Task: estimate the r²SCAN result for rhombohedral Zn<sub>2</sub>GaAl<sub>3</sub>O<sub>8</sub> (space group R-3m) (under biaxial strain of -1.2% in the (0001) plane).
Answer: volume 9 Å^3/atom

Task: estimate the r²SCAN+SOC result for monoclinic YAl<sub>2</sub>GaN<sub>4</sub> (space group Pm).
Answer: ΔH<sub>f</sub> -1.2 eV per atom

Task: estimate the r²SCAN result for rhombohedral RbRuF<sub>6</sub> (rubidium hexafluororuthenate(V)) (space group R-3m).
Answer: largest local spin magnetic moment μ<sub>spin</sub> 1.839 μB

Task: estimate the HSE06 result for cubic IrAg<sub>7</sub> (space group Fm-3m).
Answer: bulk modulus 113 GPa

Task: estimate the PET-OMat-S (machine-learned potential) result for Sc2AgGa3 (space group Pmm2) (at 12 GPa).
Answer: min. optical phonon freq. at Γ (imag. as negative) 79.39 cm-1

Q: What does LDA give for monoclinic Cu<sub>3</sub>Al<sub>3</sub>Se<sub>4</sub>S<sub>2</sub> (space group Cm)?
A: The ΔE<sub>mix</sub> vs. P3m1 CuAlSe<sub>2</sub> and P3m1 CuAlS<sub>2</sub> is 2.702 meV per atom.

Q: What does PET-MAD-S 1.6 (machine-learned potential) give for Ag2GeS2Te (space group Cmc21) (+3% shear strain between [010] and [001])?
A: The strain energy E<sub>s</sub> is 0.904 meV per atom and the shear stress τ is 0.344 GPa.

Task: estimate the MS2 result for tetragonal HfPtAu<sub>2</sub> (space group P4/mmm) (remark: doubtful: it includes the strain energy of another functional's geometry).
Answer: ΔH<sub>f</sub> -0.4 eV per atom

Q: What does OFR2 give for D019 MoRh<sub>3</sub>?
A: The electronic DOS in a window of about ±0.2 eV centered on the Fermi energy is 0.815 states/eV per atom.

Q: What does HSE06 give for LaGa2Ge2 (space group P-3m1)?
A: The ΔH<sub>f</sub> is -0.5 eV per atom.

Task: estimate the MACE-MPA-0 (machine-learned potential) result for MgGeS3 (space group R-3) (remark: without LO-TO splitting).
Answer: maximum zone-center phonon frequency (no LO-TO splitting) 326 cm-1

Q: What does r²SCAN give for tetragonal LaIr<sub>2</sub>SiAs (space group I4mm)?
A: The volume is 18 Å^3/atom.

Task: estimate the PET-MAD-S 1.6 (machine-learned potential) result for trigonal Zr<sub>6</sub>CN<sub>5</sub> (space group P-31m).
Answer: min. optical phonon freq. at Γ (imag. as negative) 168.1 cm-1

Q: What does r²SCAN give for NiAuIn (space group Imma) (+3% uniaxial strain along [010]) (remark: without LO-TO splitting)?
A: The maximum zone-center phonon frequency (no LO-TO splitting) is 242 cm-1.

Q: What does HISS give for tetragonal TiTa<sub>2</sub>N (space group P4/nmm)?
A: The electronic DOS in a window of about ±0.2 eV centered on the Fermi energy is 0.357 states/eV per atom.

Task: estimate the AM05 result for scheelite SrWO4 (space group I41/a).
Answer: volume 15 Å^3/atom